DFT results

PBEsol predicts that KRb4F5 (I4/mmm) has a V/N of 21.4 A^3/atom.
PBEsol predicts that Ga2Pt4HfY (P-6m2) has a bulk modulus K of 167 GPa.
mBJ predicts that a neutral Mg vacancy in MgBe2N2 (P-3m1) (45-atom cell) (remark: doubtful: the moment doesn't fit the electron count, so bands are partly filled on this k-mesh) has a net μ_spin per cell of 0.601 μB and a highest spin magnetic moment among all atomic sites of 0.035 μB.
LDA predicts that AlCu4(10-10) (P-3m1) (9.1-Å-thick slab) has a work function of 4.69 eV.
r2SCAN gives Ga2InAs3 (P-4m2) a unit cell dimension a of 4.105 Å and a cell length c of 17.51 Å.
MACE-MPA-0 (machine-learned potential) predicts that Pt2BaSb2 (C2/m) has an E_form of -0.82 eV/atom.
r2SCAN+D3(BJ)-ATM predicts that the (010) surface of ScPdAu4 (C2/m) (8.6 Å film) has a surface energy γ of 1.43 J/m^2.
r2SCAN gives Pt5ScGe (P4/mmm) a V/N of 16.1 A^3/atom.
r2SCAN predicts that neutral H_{i} in FeCd4OSe4 (I-4) (30-atom supercell, referenced to the pure elements) (remark: doubtful) has a formation energy E_f of 0.62 eV.
MACE-MPA-0 (machine-learned potential) predicts that IrIn2BiO8 (Cmmm) (remark: not the ground state) has a lowest optical-branch frequency at the BZ center (negative for an imaginary mode) of 84.33 cm-1.
OFR2 gives Hf8Al (I4/mmm) (remark: doubtful: it includes the strain energy of another functional's geometry) an E_form of -0.07 eV/atom.
PBEsol+DMFT gives Zn2CuP2O8 (P-1) a largest screened d-shell local moment in the paramagnetic phase of 0.865 μB and a highest instantaneous on-site magnetic moment of the d electrons of 0.939 μB.
HISS predicts that Cu4PtTa (F-43m) (remark: doubtful: the average over energy may be far from the value at the Fermi level itself, and can even change the other way) has a near-Fermi-level density of states (DOS, window half-width ≈ 0.4 eV) of 0.314 states/eV per atom.
HSE06 predicts that Sn3SiGe4C8 (Fmm2) has an E_form of 0.49 eV/atom.
HSE06 predicts that ZrInSn (Cmcm) has a near-Fermi-level density of states (DOS, window half-width ≈ 0.4 eV) of 0.411 states/eV per atom.
r2SCAN gives neutral V_{Ga} (next to 1 N) in Ga3NP2 (Imm2) (supercell size: 30 atoms) (remark: doubtful: the result may have an error that comes from the set-up or the analysis) an average outward displacement of the defect's nearest neighbors of 0.220 Å.